Simulation summary

gaseous WO(OiPr)4
functional: PBE0-D3(BJ)
shortest W-O distance, centre to ligand: 1.695 Å
r_max(W–O), central atom to ligand: 1.897 Å
partial charge on the central W from IAO population analysis: 1.99 e
Bader charge of the central W atom: 3.08 e

gaseous WOF4(OMe2)⁺, doublet, in loosely held pieces, cation of: (dimethyl ether)tetrafluorooxotungsten
functional: ωB97X-D3(BJ)
closest W-O distance: 1.659 Å
closest W-F distance: 1.832 Å